Computed values

formula & case & method & remark & isotropic ⁶⁹Ga hyperfine coupling a [MHz] & axial ⁶⁹Ga hyperfine coupling b (A∥ = a + 2b) [MHz] \\
\hline
wurtzite gallium nitride & vacancy–scandium complex (V$_{Ga}$–Sc$_{Ga}$), charge -2, spin 1/2, about C1 symmetry, nucleus: Ga with 4 N at 1.92 to 1.96 Å, 1.92 Å from the atom with the most spin, the higher in isotropic coupling's size of 2 such & r2SCAN on HSE06 geometries & the isotropic part lacks core polarization; in a test radical the isotropic part was over 25% off the all-electron value & -104 & 1.08 \\